TiV8 (I4/mmm, No. 139) by r2SCAN → site magnetic moment (max.) 0.66 Bohr magnetons, spontaneous magnetization 0.00 T, absolute value of the spin polarization at EF 0.00 %, E(lowest non-FM order) − E(FM) -8 meV per magnetic atom
Sr2TaO4 (I4/mmm, No. 139) by r2SCAN+rVV10 → site magnetic moment (max.) 0.18 Bohr magnetons, spontaneous magnetization 0.00 T, absolute value of the spin polarization at EF 0.00 %, E(lowest non-FM order) − E(FM) -11 meV per magnetic atom
ZrFe3 (R-3m) by r2SCAN → site magnetic moment (max.) 2.63 Bohr magnetons, spontaneous magnetization 1.22 T, absolute value of the spin polarization at EF 15 %, E(lowest non-FM order) − E(FM) 79 meV per magnetic atom
NaCo2Ga3 (Cmcm) by r2SCAN → site magnetic moment (max.) 1.19 Bohr magnetons, spontaneous magnetization 0.00 T, absolute value of the spin polarization at EF 0.00 %, E(lowest non-FM order) − E(FM) -71 meV per magnetic atom